A F interstitial defect in diamond cubic Si in Fd-3m (defect with full tetrahedral symmetry, q = -1) was studied in RPBE at r2SCAN's lattice (remark: may depend on the cell's size and k-points), where its mean F–Si distance (defect F to 4 Si neighbours) equals 2.339 Å.